Simulation summary

r²SCAN's bands fitted to HSE06's (with spin-orbit coupling) predicts that orthorhombic AlSiCN (Pmn21) (temperature: 900, bands: hse06, carriers: holes, doping: 19) has a band-gap energy of the bands employed, from HSE06 with spin-orbit coupling (SOC) of 4.03 eV.
r²SCAN's bands fitted to HSE06's (with spin-orbit coupling) predicts that cubic indium digermanate has a band-gap energy of the bands employed, from HSE06 with spin-orbit coupling (SOC) of 3.16 eV.
r²SCAN's bands fitted to HSE06's (with spin-orbit coupling) gives half-Heusler NiScSb a band-gap energy of the bands employed, from HSE06 with spin-orbit coupling (SOC) of 0.35 eV.
r²SCAN's bands fitted to HSE06's (with spin-orbit coupling) gives tetragonal Ga3AgAs2Se2 (P-4m2) a band-gap energy of the bands employed, from HSE06 with spin-orbit coupling (SOC) of 0.87 eV.
r²SCAN's bands fitted to HSE06's (with spin-orbit coupling) predicts that monoclinic La2OSe2 (P21/c) has a band-gap energy of the bands employed, from HSE06 with spin-orbit coupling (SOC) of 2.88 eV.
r²SCAN's bands fitted to HSE06's (with spin-orbit coupling) predicts that cubic IrSbTe (P213) has a band-gap energy of the bands employed, from HSE06 with spin-orbit coupling (SOC) of 1.22 eV.
r²SCAN's bands fitted to HSE06's (with spin-orbit coupling) gives tetragonal InMg2CuSe4 (I-42m) (temperature: 600, bands: hse06, carriers: holes, doping: 19) a band-gap energy of the bands employed, from HSE06 with spin-orbit coupling (SOC) of 1.84 eV.
r²SCAN's bands fitted to HSE06's (with spin-orbit coupling) predicts that Rb2Zn3SiAs4 (C222) has a band-gap energy of the bands employed, from HSE06 with spin-orbit coupling (SOC) of 0.83 eV.
r²SCAN's bands fitted to HSE06's (with spin-orbit coupling) predicts that La3Au3Sb4 (I-43d) has a band-gap energy of the bands employed, from HSE06 with spin-orbit coupling (SOC) of 0.77 eV.
r²SCAN's bands fitted to HSE06's (with spin-orbit coupling) gives rhombohedral SnAg2Cl6 (R-3) a band-gap energy of the bands employed, from HSE06 with spin-orbit coupling (SOC) of 3.42 eV.
r²SCAN's bands fitted to HSE06's (with spin-orbit coupling) gives Ca3(BO3)P (P63/mmc) a band-gap energy of the bands employed, from HSE06 with spin-orbit coupling (SOC) of 3.28 eV.
r²SCAN's bands fitted to HSE06's (with spin-orbit coupling) gives orthorhombic SrSbO2Cl (Cmcm) a band-gap energy of the bands employed, from HSE06 with spin-orbit coupling (SOC) of 4.23 eV.
r²SCAN's bands fitted to HSE06's (with spin-orbit coupling) predicts that BaSrMgP2 (Cmc21) has a band-gap energy of the bands employed, from HSE06 with spin-orbit coupling (SOC) of 1.79 eV.
r²SCAN's bands fitted to HSE06's (with spin-orbit coupling) predicts that orthorhombic Cu2SiSe2S (Cmc21) has a band-gap energy of the bands employed, from HSE06 with spin-orbit coupling (SOC) of 1.87 eV.
r²SCAN's bands fitted to HSE06's (with spin-orbit coupling) predicts that AcAs (Fm-3m) has a band-gap energy of the bands employed, from HSE06 with spin-orbit coupling (SOC) of 0.27 eV.
r²SCAN's bands fitted to HSE06's (with spin-orbit coupling) gives orthorhombic Zn3HgS4 (Pmn21) a band-gap energy of the bands employed, from HSE06 with spin-orbit coupling (SOC) of 2.38 eV.
r²SCAN's bands fitted to HSE06's (with spin-orbit coupling) gives rhombohedral arsenic(III) telluride a band-gap energy of the bands employed, from HSE06 with spin-orbit coupling (SOC) of 0.38 eV.
r²SCAN's bands fitted to HSE06's (with spin-orbit coupling) predicts that CaLu2O4 (Pnma) has a band-gap energy of the bands employed, from HSE06 with spin-orbit coupling (SOC) of 5.32 eV.
r²SCAN's bands fitted to HSE06's (with spin-orbit coupling) gives rock-salt MgSe (Fm-3m) a band-gap energy of the bands employed, from HSE06 with spin-orbit coupling (SOC) of 2.52 eV.
r²SCAN's bands fitted to HSE06's (with spin-orbit coupling) gives monoclinic InMg2AgS4 (Cm) a band-gap energy of the bands employed, from HSE06 with spin-orbit coupling (SOC) of 1.72 eV.
r²SCAN's bands fitted to HSE06's (with spin-orbit coupling) gives tetragonal silicon(IV) sulfide (I-42d) a band-gap energy of the bands employed, from HSE06 with spin-orbit coupling (SOC) of 4.27 eV.
r²SCAN's bands fitted to HSE06's (with spin-orbit coupling) gives trigonal AlGaCu2O4 (P-3m1) (temperature: 300, bands: hse06, carriers: holes, doping: 19) a band-gap energy of the bands employed, from HSE06 with spin-orbit coupling (SOC) of 2.86 eV.
r²SCAN's bands fitted to HSE06's (with spin-orbit coupling) gives rhombohedral Zn4HgS5 (R3m) a band-gap energy of the bands employed, from HSE06 with spin-orbit coupling (SOC) of 1.95 eV.
r²SCAN's bands fitted to HSE06's (with spin-orbit coupling) gives RhTaO4 (I41md) a band-gap energy of the bands employed, from HSE06 with spin-orbit coupling (SOC) of 2.71 eV.